4H-silicon carbide, substitutional B impurity at the Si site complexed with the C self-interstitial, 4H polytype, charge 0, spin 1/2, on the hexagonal site of Si, about Cs symmetry, nucleus: C with 1 C at 1.52 Å and 3 Si at 1.84 to 1.94 Å, 1.52 Å from the atom with the most spin | PBEsol on HSE06 geometries | isotropic ¹³C hyperfine coupling constant: -15.9 MHz | dipolar part of the ¹³C hyperfine interaction, (A∥ − A_iso)/2: -1.38 MHz | ∫(ρ↑ − ρ↓) dV over the atom's Voronoi cell: 0.022 electrons
diamond (carbon), substitutional Mg, charge 0, spin 1, about C3v symmetry, nucleus: C with 4 C at 1.54 to 1.56 Å, 2.53 Å from the atom with the most spin, mean of 3 alike | PBEsol on HSE06 geometries (remark: not a gapped ground state in this method) | isotropic ¹³C hyperfine coupling constant: 2.72 MHz | dipolar part of the ¹³C hyperfine interaction, (A∥ − A_iso)/2: -0.50 MHz | ∫(ρ↑ − ρ↓) dV over the atom's Voronoi cell: 0.010 electrons